DFT results

| compound | system | method | remark | log10 of the desorption rate constant in s⁻¹ at 200 °C | log10 of the desorption rate constant in s⁻¹ at 300 °C | log10 of the desorption rate constant in s⁻¹ at 400 °C |
|---|---|---|---|---|---|---|
| CH3F on Si-terminated MnP-type RhSi(011), axes b < a < c | - | detailed balance with unit sticking on r²SCAN+rVV10//rev-vdW-DF2 | the same calculation in rev-vdW-DF2 missed its lab check on binding energies | 11.1 | 11.6 | 11.9 |
| MoO2Br2 adsorbed on the Mo(111) surface | - | detailed balance with unit sticking on r²SCAN+rVV10//rev-vdW-DF2 | the same calculation in rev-vdW-DF2 missed its lab check on binding energies | -57.0 | -43.9 | -34.7 |
| CH3NC(CH3)NCH2 on Ni/Si-terminated NiSi(111) | - | detailed balance with unit sticking on RPBE//rev-vdW-DF2 | the same calculation in rev-vdW-DF2 missed its lab check on binding energies | 1.1 | 4.3 | 6.6 |
| Si-terminated Mo5Si3(110) with an adsorbed F atom | - | detailed balance with unit sticking on rev-vdW-DF2 | this method missed its lab check on binding energies | -38.6 | -29.4 | -22.9 |
| MoO2Br2 on Si-terminated h-MoSi2(10-11) | - | detailed balance with unit sticking on r²SCAN+rVV10//rev-vdW-DF2 | the same calculation in rev-vdW-DF2 missed its lab check on binding energies | -22.2 | -15.1 | -10.2 |
| CH3Br* on Si-terminated TiSi(210) (cell axes b < c < a) | - | detailed balance with unit sticking on rev-vdW-DF2 | this method missed its lab check on binding energies | 7.3 | 8.6 | 9.5 |
| adsorbed C2H2 on Si-terminated CoSi2(111) | - | detailed balance with unit sticking on r²SCAN+rVV10//rev-vdW-DF2 | the same calculation in rev-vdW-DF2 missed its lab check on binding energies | -12.0 | -6.9 | -3.3 |
| SiI3OCH(CH3)2 adsorbed on Si-terminated C54-TiSi2(111) | - | detailed balance with unit sticking on rev-vdW-DF2 | this method missed its lab check on binding energies | 10.0 | 11.3 | 12.2 |
| cyclo[CH2CH2CH2CH2CH2] adsorbed on Ir(211) | - | detailed balance with unit sticking on optB88-vdW//rev-vdW-DF2 | the same calculation in rev-vdW-DF2 missed its lab check on binding energies | 7.3 | 8.8 | 9.8 |
| CH3C(CH2)OH adsorbed on the Rh(211) surface | - | detailed balance with unit sticking on optB88-vdW//rev-vdW-DF2 | the same calculation in rev-vdW-DF2 missed its lab check on binding energies | -1.0 | 2.2 | 4.4 |
| O2 adsorbed on Si-terminated Mo3Si(110) | - | detailed balance with unit sticking on r²SCAN+rVV10//rev-vdW-DF2 | the same calculation in rev-vdW-DF2 missed its lab check on binding energies | -8.0 | -3.8 | -0.8 |
| AlH2Cl on Al/Ni-terminated NiAl(110) | - | detailed balance with unit sticking on RPBE//rev-vdW-DF2 | the same calculation in rev-vdW-DF2 missed its lab check on binding energies | 2.6 | 5.0 | 6.7 |
| AlHF2 adsorbed on Ru(0001) | - | detailed balance with unit sticking on optB88-vdW//rev-vdW-DF2 | the same calculation in rev-vdW-DF2 missed its lab check on binding energies | -7.7 | -3.5 | -0.6 |
| SiHF3 on Co/Si-terminated CoSi(100) | - | detailed balance with unit sticking on RPBE//rev-vdW-DF2 | the same calculation in rev-vdW-DF2 missed its lab check on binding energies | 10.2 | 11.2 | 11.9 |
| HI adsorbed on the Co(0001) surface | - | detailed balance with unit sticking on r²SCAN+rVV10//rev-vdW-DF2 | the same calculation in rev-vdW-DF2 missed its lab check on binding energies | 7.8 | 9.0 | 9.8 |
| AlCl on Al-terminated θ-CuAl2(001) | - | detailed balance with unit sticking on optB88-vdW//rev-vdW-DF2 | the same calculation in rev-vdW-DF2 missed its lab check on binding energies | -0.8 | 2.1 | 4.1 |
| RhF5 on Al/Rh-terminated RhAl(110) | - | detailed balance with unit sticking on RPBE//rev-vdW-DF2 | the same calculation in rev-vdW-DF2 missed its lab check on binding energies | -47.0 | -36.0 | -28.2 |
| Hacac adsorbed on Al/Co-terminated CoAl(110) | Hacac: acetylacetone (enol) | detailed balance with unit sticking on rev-vdW-DF2 | this method missed its lab check on binding energies | 3.8 | 6.6 | 8.5 |
| PF3 adsorbed on Pt(111) | - | detailed balance with unit sticking on rev-vdW-DF2 | this method missed its lab check on binding energies | -0.9 | 2.1 | 4.2 |
| cyclo[CH2CH2CH2CHCH] adsorbed on Al/Sc-terminated Al3Sc(111) | - | detailed balance with unit sticking on r²SCAN+rVV10//rev-vdW-DF2 | the same calculation in rev-vdW-DF2 missed its lab check on binding energies | 8.0 | 9.6 | 10.8 |
| CpH adsorbed on Ni-terminated δ-Ni2Si(100) (axes b < a < c) | - | detailed balance with unit sticking on optB88-vdW//rev-vdW-DF2 | the same calculation in rev-vdW-DF2 missed its lab check on binding energies | -3.3 | 0.3 | 2.9 |
| C2H6 adsorbed on the Ni(111) surface | - | detailed balance with unit sticking on optB88-vdW//rev-vdW-DF2 | the same calculation in rev-vdW-DF2 missed its lab check on binding energies | 11.0 | 11.4 | 11.7 |
| adsorbed SiH3Cl on the Si-terminated (011) facet of IrSi (axes chosen so that b < a < c) | - | detailed balance with unit sticking on optB88-vdW//rev-vdW-DF2 | the same calculation in rev-vdW-DF2 missed its lab check on binding energies; some starts fell apart, so it may be short-lived | 10.9 | 11.5 | 11.9 |
| SiH3Cl on Si/Ti-terminated Ti5Si3(0001) | - | detailed balance with unit sticking on RPBE//rev-vdW-DF2 | the same calculation in rev-vdW-DF2 missed its lab check on binding energies; its magnetic state may differ from rev-vdW-DF2's; the program warned about an electronic state | -0.9 | 2.2 | 4.3 |